Computed values

When antipolar orthorhombic (Pbca) Hf0.5Zr0.5O2 with Nb on 12.5% of the cation sites and N on 6.25% of the anion sites (stress-free, one quasi-random Hf14Zr14Nb4O60N4 cell) is calculated with r2SCAN+rVV10, the effective coordination number of N is 3.8, the mean bond length of N is 2.100 Å, the effective coordination number of O is 3.4 and the mean bond length of O is 2.133 Å. We ran PBE0-D3(BJ) on the gas-phase reaction Se(iBu)2 → SeH(iBu) + Me2C=CH2 (remark: not checked against measurements) and found that its reaction enthalpy at 298 K is 83.8 kJ/mol and its reaction entropy at 298 K and 1 bar is 189 J/(mol K). We ran scalar-relativistic LDA on the beryllium–zirconium neutral-atom pair in isolation (head-on approach along the lowest potential curve found, at the stated c.m. energy) (remark: not checked against measurements) and found that its distance of closest approach (at 1 eV) is 1.653 Å, its distance of closest approach (at 3 eV) is 1.480 Å, its distance of closest approach (at 10 eV) is 1.231 Å, its distance of closest approach (at 30 eV) is 1.013 Å, its distance of closest approach (at 100 eV) is 0.763 Å and its distance of closest approach (at 300 eV) is 0.541 Å. When the band of the Si-O stretch of OH bonded to Si (mixed with the motion of the slab's own bonds; 4 modes per cell) at the reacting site before the step O-H* + Hf(NEtMe)4 → O-Hf(NEtMe)3* + HNEtMe on OH-terminated amorphous SiO2 (4.1 OH nm⁻²) (cell area 1.5 nm²) is calculated with rev-vdW-DF2 (remark: one small patch, and a learned potential made the glass), the mean length of the stretching bonds is 1.633 Å. When RuCp2 adsorbed on GaN(0001), with OH on three in four of the top Ga atoms and H2O on the rest (coverage 0.95 × 10¹⁴ cm⁻², molecular state) is calculated with RPBE-D3//r2SCAN+rVV10 (remark: not checked against measurements; the slab has an unscreened polarization field; the surface is metastable, as it has a lower form), the adsorption energy (negative if bound) is -0.54 eV. We ran transition-state theory on optB88-vdW//r2SCAN+rVV10 on the reaction C7H5O* + H2 → benzaldehyde + H* at a full inhibitor layer of benzaldehyde (bound by benzaldehyde → C7H5O* + ½ H2; 2.0 per nm²) on bare W(110) slab (1.48 nm² slab cell, gas phase at 10 Pa) (remark: r2SCAN+rVV10 missed its lab check on layers' densities and losses; a lower path may exist; the loss may only thin the layer; with estimated vibrations) and found that its log10 of the net rate per site in s⁻¹, ignoring competing reactions (150 °C) is -33.2, its log10 of the net rate per site in s⁻¹, ignoring competing reactions (250 °C) is -23.2, its log10 of the net rate per site in s⁻¹, ignoring competing reactions (350 °C) is -17.6 and its log10 of the net rate per site in s⁻¹, ignoring competing reactions (450 °C) is -14.0. When a Zn atom (bonded to 4 O and 1 H; to 4 O without the defect; 1.91 Å from the defect) at an O vacancy holding two H (charge 0; as two H on metals; the missing O was bonded to 2 In and 1 Zn; nearest metals Zn at 1.9 Å, In at 2.0 Å, In at 2.1 Å, In at 3.1 Å and In at 3.4 Å) in a-In-Zn-O (cation ratio In:Zn = 1:1) is calculated with r²SCAN (remark: such values missed their lab check; a learned potential made the glass; includes a lasting rearrangement of the glass), the quadrupole coupling C_Q of ⁶⁷Zn is -14.2 MHz and the field-gradient asymmetry η is 0.49. We ran rev-vdW-DF2 on the elementary step CNH2* → CNH* + H* on the Si-terminated (210) surface of TiSi (cell with b < c < a) and found that its N-H distance in the transition state (breaking bond) is 1.52 Å, its magnitude of the transition state's imaginary frequency (rigid slab) is 1197 cm-1, its net Bader charge on the adsorbate in the transition state is -1.40 e and its zero-point correction to the forward barrier is -0.24 eV. We ran rev-vdW-DF2 on the reaction Al(N(CH3)2)2I* → Al(N(CH3)2)I* + N(CH3)2* on Al-terminated θ-CuAl2(001) (remark: this method puts whole depositions too far uphill) and found that its reaction energy (each species adsorbed separately) is 0.22 eV. When S segregated to the Ir(111)/Ru(0001) coherent interface (interfacial solute density of one atom per 0.77 nm², 1:1 surface cells in coincidence at 0°, ruthenium layer strained by 0.5% and 0.5%) is calculated with RPBE (remark: not checked against measurements; an idealized interface, with no sites tried inside the Ru), the segregation energy from a substitutional site in bulk Ir (negative if bound) (most stable site) is -0.24 eV. We ran PBE0-D3(BJ)//ωB97X-D3(BJ) on the removal of one chlorine atom from an isolated WH2Cl2 molecule to leave WH2Cl (remark: not checked against measurements) and found that its bond dissociation energy at 0 K is 4.44 eV. We ran optB88-vdW//rev-vdW-DF2 on the reaction ScCp2Cl(g) + 2 [Al(N(CH3)2)3]2(g) → Al3Sc(s) + AlCl(g) + 12 CH3NCH2(g) + 5 C2H2(g) + 6 H2(g) (remark: this method missed its lab check, putting depositions too far uphill) and found that its electronic reaction energy is 35.07 eV, its reaction free energy with each gas at 1 bar (200 °C) is 16.37 eV, its reaction free energy with each gas at 1 bar (300 °C) is 13.05 eV and its reaction free energy with each gas at 1 bar (400 °C) is 9.71 eV. When a T-phase (P42/nmc) ZrO2 (110) film with 6 layers of metal ions and vacuum on both sides (Miller indices referred to a 3.6 × 3.6 × 5.2 Å cell, 1 HF adsorbed per 26 Å² surface cell on each side) is calculated with r2SCAN on r2SCAN+rVV10 geometries (remark: not checked against measurements; it may have no barrier to the lower form; sensitive to the arrangement of H; only metastable), the magnitude of the difference between its faces' vacuum levels is 0.01 eV. When an O atom (bonded to 1 In, 1 Ga and 2 Zn; 3.54 Å from the defect) at an O vacancy holding two H (charge +2; as one H on metal and a hydroxyl; the missing O was bonded to 2 In and 2 Zn; nearest metals Zn at 1.8 Å, In at 2.1 Å, In at 2.4 Å, Zn at 3.0 Å and Ga at 3.4 Å) in amorphous In-Ga-Zn oxide (In:Ga:Zn = 1:1:2) is calculated with HSE06 on r2SCAN geometries (remark: such values missed their lab check; a learned potential made the glass; the sign means little, as η is near 1), the quadrupole coupling C_Q of ¹⁷O is 3.58 MHz. When a T-phase (P42/nmc) HfO2 (100) film with 8 layers of metal ions and vacuum on both sides (Miller indices referred to a 3.6 × 3.6 × 5.2 Å cell, 1 HF adsorbed per 37 Å² surface cell on each side) is calculated with HSE06 on r2SCAN+rVV10 geometries (remark: not checked against measurements; it may have no barrier to the lower form; sensitive to the arrangement of H; only metastable; the k-mesh can miss a band edge), the ionisation energy (mean of both faces) is 8.31 eV, the electron affinity (mean of both faces) is 2.34 eV and the calculated band gap (counting any surface states) is 6.0 eV. We ran optB88-vdW//r2SCAN+rVV10 on the reaction Ru(cymene)(chd) → Ru(cymene)* + chd (Ru(cymene)(chd) = (1,3-cyclohexadiene)(p-cymene)ruthenium) on amorphous WO3 with 4.1 OH per nm² (a model of tungsten's native oxide) (1.46 nm² cell) (remark: r2SCAN+rVV10 missed its lab check on barriers; a lower path may exist; an electron probably moves on adsorption; from a constrained structure, not a true saddle; one patch of a glass that a learned potential made; the adsorbed molecule is an ion) and found that its activation barrier (from the adsorbed state) is 1.83 eV. We ran rev-vdW-DF2 on CH3Cl(a) → CH3(a) + Cl(a) on CoSi2(110)-Co/Si (remark: this method missed its lab check) and found that its activation barrier from the adsorbed reactant is 1.11 eV and its energy of the transition state relative to the gas-phase reactant is 0.56 eV. We ran ωB97M-V//PBE0-D3(BJ) on the gas-phase reaction V(SiMe3)4 → V(SiMe3)3 + SiMe3 (remark: not checked against measurements) and found that its bond dissociation enthalpy at 298 K is 164.6 kJ/mol, its Gibbs energy of reaction at 298 K and 1 bar is 115 kJ/mol, its Gibbs energy of reaction at 500 K and 1 bar is 78 kJ/mol and its Gibbs energy of reaction at 700 K and 1 bar is 41 kJ/mol. We ran LDA on gadolinium-doped wurtzite Al0.83Sc0.17N (16.7% of cation sites) (zero stress, single Al32Sc8Gd8N48 SQS, homogeneous polarization switching via the nonpolar h-BN-like phase) and found that its spontaneous polarization (half the charge switched along c) is 108.7 μC/cm². When the reaction HF(g) → F(surface) + 1/2 H2(g) on Mo(110) surface carrying 7.2 adsorbed fluorine atoms per nm², with no termination before adsorption (0.84 nm² surface cell) is calculated with r2SCAN+rVV10 (remark: this method missed its lab check), the mean reaction energy (from zero up to this coverage) is -1.57 eV. We ran HSE06 on a +2 charged peroxide defect (self-trapped holes) in amorphous indium gallium zinc oxide (In:Ga:Zn = 1:3:6) (Fermi level at the conduction band minimum, against the perfect film) (remark: a learned potential made the glass; not checked against measurements, and a related check on crystals missed) and found that its standard deviation over sites at the top of the valence band of the formation energy (charge +2) is 0.44 eV. We ran PBE0-D3(BJ)//ωB97X-D3(BJ) on the gas-phase ligand-exchange reaction ZnCl2 + AlH3 → ZnHCl + AlH2Cl (remark: not checked against measurements) and found that its reaction enthalpy at 298 K is -52.2 kJ/mol. We ran HSE06 on r2SCAN geometries on an O atom (neighbours Ga at 1.87 Å (which has 5 O), Zn at 1.92 Å (4 O), Zn at 1.96 Å (4 O); 2.66 Å from the defect) at an O vacancy holding two H (charge +1; as two H on metals; the missing O was bonded to 1 Ga and 2 Zn; nearest metals Zn at 1.7 Å, Zn at 2.6 Å, Ga at 3.5 Å, Zn at 3.5 Å and Zn at 3.5 Å) in amorphous InGaZnO4 (remark: a learned potential made the glass; this form is never the stable one in HSE06) and found that its net s spin on the atom (in its PAW sphere) is 0.004 electrons and its net p spin on the atom (in its PAW sphere) is 0.058 electrons. We ran rev-vdW-DF2 with HSE06 band edges on Ar in an interstitial position in AlAs (chemical potentials referenced to the elemental phases) (remark: a lower state may be missing; not checked against measurements) and found that its formation energy with Fermi level in mid gap is 4.26 eV and its most stable charge with Fermi level in mid gap is 0.00 e.